Simulation summary

We ran DFT-PBE on Al1 Hf2 Ni2 (No. 127) (-0.8% (001) biaxial strain) and found that its density of states within about 0.2 eV of the Fermi level is 0.702 states/eV per atom, its energy relative to the unstrained cell is 1.150 meV/atom and its mean in-plane stress, positive in tension is -1.194 GPa. We ran DFT-PBEsol on As2 B7 N2 P3 (No. 44) and found that its formation energy is -0.1 eV/atom. We ran DFT-PBE on In3BAs4 (Pm) (+4.5% uniaxial strain along [010], other dimensions held) and found that its mean distance to the nearest neighbour is 2.417 Å, its shortest distance from B to its first shell of neighbours is 2.101 Å and its longest distance from B to its first shell of neighbours is 2.458 Å. When gamma-CuBr (No. 216) (uniaxial strain ε = +2% along [111]) is calculated with PET-OMAD-S (machine-learned potential), the lowest optical phonon at the zone centre (negative if imaginary) is 137.7 cm⁻¹.